WFeGe (space group F-43m) / DFT (r2SCAN) / electron density of states mass: 0.44 m_e / effective density of conduction states at 300 K: 7.2e+18 per cm³ / distance to the next conduction band: 1.08 eV / hole mass: 0.96 m_e / hole density of states mass: 4.1 m_e / effective density of valence states at 300 K: 2.1e+20 per cm³
Li₃Mn₂Cr₂O₈ (space group P-1) / r2SCAN+U / electron density of states mass: 1.4 m_e / effective density of conduction states at 300 K: 4.1e+19 per cm³ / distance to the next conduction band of its spin: 0.38 eV / distance to the conduction bottom of the other spin: 0.81 eV / hole mass: 1.7 m_e / hole density of states mass: 1.3 m_e
NiMnV₄O₁₂ (space group C2) / r2SCAN+U / electron density of states mass: 5.3 m_e / effective density of conduction states at 300 K: 3.1e+20 per cm³ / distance to the next conduction band of its spin: 0.00 eV / distance to the conduction bottom of the other spin: 0.06 eV / hole mass: 27 m_e / hole density of states mass: 12 m_e
CaMnGe2O6 (space group C2/c) / r2SCAN+U / electron density of states mass: 0.40 m_e / effective density of conduction states at 300 K: 6.3e+18 per cm³ / distance to the next conduction band of its spin: 1.83 eV / hole mass: 3.8 m_e / hole density of states mass: 5.9 m_e / effective density of valence states at 300 K: 3.6e+20 per cm³